barium monoferrite (Fe$_2$BaS$_4$), (001) plane strained biaxially by +1.6% by r²SCAN+rVV10 → net spin moment 0.0 μB/atom
Mn4SeTe3 in P4mm by r²SCAN+rVV10 → net spin moment 0.0 μB/atom